gallium arsenide, As antisite on the Ga site (As(Ga)), charge +1, spin 1/2, about Td symmetry, nucleus: As with 3 Ga at 2.47 to 2.48 Å and 1 As at 2.54 Å, with the most spin, mean of 4 alike | HSE06 hybrid DFT | quadrupole coupling eQVzz/h of ⁷⁵As: 130 MHz | field-gradient asymmetry η: 0.00 | net spin on the atom (in its Voronoi cell): 0.165 electrons | net s spin on the atom (in its PAW sphere): 0.008 electrons | net p spin on the atom (in its PAW sphere): 0.083 electrons